DFT results

Within PBEsol ΔSCF on r²SCAN+rVV10 geometries, an O atom (bonded to 2 H, and to Hf of the surface; donating 2 H bonds to O) of intact adsorbed H2O on hydroxylated monoclinic HfO$_{2}$(001) surface (7.6 bridging OH/nm²) (adsorbed at an areal density of 0.95/nm²) (remark: its lab check passed, but had no case like this) is found to have an E$_{B}$(O 1s) (adsorbate-free surface E$_{vac}$ = 0, calibrated to one experimental line) of 538.79 eV and a XPS chemical shift of O 1s from the substrate component of 3.38 eV.
A surface O atom (bonded to 2 Al, and to Cu of the adsorbate; accepting an H bond from O; 0.1 Å below the adsorbate-free surface's top heavy atom) beside the adsorbed product of the step O-H* + [Cu(iPr-amd)]2 → O-Cu2(iPr-amd)* + HiPr-amd (iPr-amd = N,N'-diisopropylacetamidinato) on hydroxylated α-Al2O3(0001), with 15.3 bridging OH per nm² (coverage 0.73 per nm²) was studied in r²SCAN ΔSCF on r²SCAN+rVV10 geometries (remark: its lab check passed, but had no case like this; the product may have lower forms), where its E$_{B}$(O 1s) (adsorbate-free surface E$_{vac}$ = 0, calibrated to one experimental line) equals 533.40 eV, its XPS chemical shift of O 1s from the substrate component equals -0.84 eV, its O 1s XPS shift due to initial-state effects, measured from the substrate's own peak equals -0.65 eV and its screening component of the substrate-referenced oxygen 1s binding-energy shift equals -0.19 eV.